Calculated properties

When GaAl4AsP4 (I-4) is calculated with GGA-PBE (remark: doubtful: it includes the strain energy of another functional's geometry), the GaAl4As5–GaAl4P5 mixing energy (I-4 endmembers as reference) is 6.027 meV/atom.
When GaAl4As4P (I-4) is calculated with r²SCAN (remark: doubtful: it includes the strain energy of another functional's geometry), the GaAl4As5–GaAl4P5 mixing energy (I-4 endmembers as reference) is -0.515 meV/atom.